DFT results

Cu2MgP2 (P-3m1, trigonal) by r²SCAN -> G 29.0 GPa, modulus of elasticity in tension 78.8 GPa, ν 0.36, crystal density 4.53 g/cm3, bulk modulus B 94.3 GPa, universal anisotropy 0.99
Ra2VSi2O8 (P4bm) by r2SCAN+U -> max. atomic-sphere spin moment ms 0.72 Bohr magnetons, avg. spin splitting (VBM − 1 eV to VBM) 0.000 eV, average spin splitting in the lowest 1 eV of unoccupied states 0.003 eV, ΔE (lowest non-altermagnetic order minus lowest altermagnetic order) 0.0 meV per magnetic atom
Al3Ba4Si5 (P-6m2, hexagonal) by r²SCAN -> plasma frequency 3.48 eV, vF,rms 5.43 ×10⁵ m/s, bulk resistivity × electron mean free path 22.6 ×10⁻¹⁶ Ω m², minimum unscreened plasma frequency 1.64 eV, maximum Drude plasma frequency 4.10 eV, resistivity–mean free path product along the best axis 16.5 ×10⁻¹⁶ Ω m²
copper indium sulfide (Pna21, orthorhombic) by r²SCAN -> bulk modulus divided by modulus of rigidity 2.69, longitudinal elastic wave velocity (vl) 4.79 km s⁻¹, shear sound velocity 2.39 km s⁻¹, Debye velocity 2.68 km s⁻¹, Debye temperature (ΘD) 288 K, κ_min 0.70 W/mK; vs lab value: CuInS2 (I-42d): Debye temperature = 264 K (bulk)
LiAgF6 (R-3) by r2SCAN shifted to the HSE06 gap -> direct absorption onset at α = 1 μm⁻¹ 3.46 eV, computed optical absorption onset relative to Eg 0.06 eV, direct absorption onset at α = 10 μm⁻¹ 3.62 eV, linear absorption coefficient (direct transitions, 589 nm) 0.00 per μm, theoretical maximum power conversion efficiency of a 0.5 μm thick solar cell from direct absorption 1.4 %
Ag5Ba (P6/mmm, hexagonal) by r²SCAN -> G 16.1 GPa, modulus of elasticity in tension 44.4 GPa, ν 0.38, crystal density 8.25 g/cm3, bulk modulus B 60.4 GPa, universal anisotropy 0.18
Al2CoPd (P4/mmm, tetragonal) by r²SCAN -> magnitude of the Pd quadrupole coupling constant 29.6 MHz, position of the highest-frequency peak in the palladium NQR spectrum 8.89 MHz, principal EFG component Vzz at the Al site 0.18 ×10²¹ V/m², aluminum electric field gradient (EFG) asymmetry parameter 0.00, magnitude of the Al quadrupole coupling constant 0.647 MHz, position of the highest-frequency peak in the aluminum NQR spectrum 0.194 MHz
Ir2Cu2Zn5 (P-1) by r²SCAN -> N(EF) 0.27 per eV per atom